Calculated properties

Compound, Symmetry, System, Method, Remark, Result
Sn2Si4C3Ge3, Pmm2, "neutral carbon on the tin site, 24-atom host supercell", DFT-PBEsol, -, density of states within about 0.4 eV of the Fermi level 0.108 states/eV per atom
zirconium diarsenide (ZrAs2), Pnma, "(001) surface plane, 18.2 Å slab", DFT-PBE, -, surface energy 1.2 J/m2
ZnCdGe2P4, I-4, -, WC, doubtful: it includes the strain energy of another functional's geometry, energy of mixing from CdGeP2 and ZnGeP2 in the I-42d structure 9.997 meV/atom
MgPb(11-20) slab, R-3m, 8.9 Å slab, DFT-PBE, -, work function 3.7 eV